compound & symmetry & system & theory & remark & result & experiment \\
\hline
Ti3AlC2 (titanium aluminum carbide) & P63/mmc & Al-site Fe, 1-in-8 replacement & HSE06 hybrid DFT & - & DOS near E_F (about ±0.4 eV) 0.263 states/eV per atom; near-E_F spin polarization 5.88 %; total spin moment per cell 1.401 μ_B; largest atomic spin magnetic moment 3.062 μ_B & - \\
Pb6Te3SeBr4 & P1 & - & DFT (PBEsol) & - & electron band mass 0.26 m₀ & - \\
Sr4SbTe2Cl & I4/mmm & (100) facet, 13.0 Å slab & DFT (PBEsol) & - & EA 2.7 eV & - \\
CaMnF6 & R-3 & - & r2SCAN meta-GGA & - & largest atomic spin magnetic moment 2.568 μ_B & - \\
CaZrSi2O7 & C2 & Ge substituting for Si, 1 in 6 & DFT (PBEsol) & - & ΔE_sub 3.5 eV & - \\
Pd6AuAg & P4/mmm & neutral Ag-on-Au antisite, 32-atom cell, from the pure elements & mBEEF & doubtful: it includes the strain energy of another functional's geometry & ΔE_f 0.2 eV & - \\
Sc2Sn5Ge (scandium tin germanide) & Amm2 & - & DFT-LDA & - & DOS near E_F (about ±0.4 eV) 0.462 states/eV per atom & - \\
LaHfGe3 (lanthanum hafnium germanide) & P63/mmc & - & PET-MAD-S 1.6 (machine-learned potential) & - & Hill shear modulus 52.40 GPa; Young's modulus E in the Hill approximation 130.9 GPa; c11 177.5 GPa; c12 57.38 GPa; c13 44.24 GPa; c33 142.4 GPa & - \\
Hf3SiN & Cmcm & - & PET-MAD-S 1.6 (machine-learned potential) & - & enthalpy of formation -1.2 eV per atom & - \\
YScAs (yttrium scandium arsenide) & P4/nmm & (101) facet, 3.6 Å slab & HSE06 hybrid DFT & - & vacuum work function 3.5 eV & - \\
KMgSbBr5Cl & P1 & - & r2SCAN meta-GGA & - & enthalpy of formation -1.5 eV per atom & - \\
intermetallic Fe2PdNi6 & C2/m & (001) facet, 21.4 Å slab & DFT (PBEsol) & - & mean nearest-neighbour (NN) spacing 2.429 Å; film thickness t from the outermost nuclear positions 20.41 Å; minimum nearest-neighbour distance 2.351 Å & - \\
intermetallic W3MoCu2Al10 & P4/mmm & Al-site Pb (next to 6 Al, 2 Cu, 1 Mo and 3 W), 1-in-20 replacement & optB88-vdW & - & DOS near E_F (about ±0.4 eV) 0.241 states/eV per atom & - \\
rock salt InP & Fm-3m & In-site Hf, x_Hf = 12.5% & HSE06 hybrid DFT & - & DOS near E_F (about ±0.4 eV) 0.230 states/eV per atom & - \\
In2Se5 & P1 & S substituting for Se (site 4 of 5), 1 in 20 & HSE06+D3(BJ) & doubtful: it includes the strain energy of another functional's geometry & ΔE_sub -0.1 eV & - \\
Ta4Cr & I4/m & - & r2SCAN meta-GGA & - & DOS near E_F (about ±0.2 eV) 1.024 states/eV per atom & - \\
intermetallic Ti5Re3 & Pmm2 & - & r²SCAN+SOC & - & enthalpy of formation -0.2 eV per atom & - \\
intermetallic LaNiCuAl2 & P4/nmm & - & DFT (PBEsol) & - & volume per atom 18 Å³ per atom & - \\
Ga2In2SeTe3 & P3m1 & neutral Se-site vacancy, 32-atom host supercell, chemical potentials taken from the elemental phases & HSE06+D3(BJ) & doubtful: it includes the strain energy of another functional's geometry & ΔE_f 2.6 eV & - \\
cubic MnRbCl3 & - & - & DFT-LDA & - & largest atomic spin magnetic moment 4.198 μ_B & MnRbCl3 (phase not stated): ordered moment 3.9 μB (for Mn, 4.2 K, from (100)+(003)+(101) magnetic lines, neutron diffraction) \\
intermetallic Sc2FeIn & P4/mmm & (110) facet, 6.7 Å slab & r2SCAN meta-GGA & - & DOS near E_F (about ±0.2 eV) 0.940 states/eV per atom; near-E_F spin polarization -35.35 %; largest atomic spin magnetic moment 2.866 μ_B & - \\
K2Zn3O4 & C2/c & neutral H interstitial, 36-atom cell & HSE06 hybrid DFT & - & calculated widest DOS gap near the Fermi level E_F 2.837 eV; calculated energy of the lowest unoccupied state relative to the highest occupied state 0.000 eV & - \\
CsCl-type UAs & - & - & DFT-LDA & - & DOS near E_F (about ±0.4 eV) 2.534 states/eV per atom; near-E_F spin polarization 67.04 %; largest atomic spin magnetic moment 1.947 μ_B & UAs (phase not stated): ordered moment 1.89 μB (for U, 78 K, neutron diffraction) \\
Sc3Zr2N4 & R-3m & - & DFT (PBEsol) & - & K_0 171 GPa & - \\
Sc5Rh4Sn & P4/mmm & neutral Rh-on-Sn antisite, 40-atom cell, from the pure elements & PET-MAD-S 1.6 (machine-learned potential) & - & ΔE_f -0.4 eV & - \\
Ca2SiS4 & Fddd & Ca-site Ag, 1-in-8 replacement & r²SCAN+D3(BJ)-ATM & doubtful: it includes the strain energy of another functional's geometry & ΔE_sub 5.5 eV & - \\
Zn4CdSe4Te & Imm2 & (010) facet, 4.1 Å slab & r2SCAN meta-GGA & - & surface energy per unit area 0.3 J/m^2 & - \\
CsH4AlO2F4 & C2/c & neutral H vacancy (site 2 of 2), 24-atom cell & r2SCAN meta-GGA & doubtful: differences from other cells or methods may come from unequal k-meshes, smearings or other settings & largest atomic spin magnetic moment 0.417 μ_B & - \\
Pt2Sn2SSe7 & P1 & neutral Pt-site vacancy (next to 6 Se), supercell of 36 atoms & HSE12s & - & calculated widest DOS gap near the Fermi level E_F 0.885 eV; calculated energy of the lowest unoccupied state relative to the highest occupied state 0.885 eV & - \\
NbMoS4 (niobium molybdenum sulfide) & Cm & nanosheet, thickness 1 layer & r²SCAN+rVV10 & - & vacuum work function 6.2 eV & - \\
RhPCl2 & - & P-site As in a sheet, 1-in-9 replacement & HSE06 hybrid DFT & doubtful & EA 4.7 eV & - \\
GeBi2Te4 & R-3m & S substituting for Te (3-fold site), 1 in 16 & HSE06 hybrid DFT & doubtful: it includes the strain energy of another functional's geometry & ΔE_sub 0.1 eV & - \\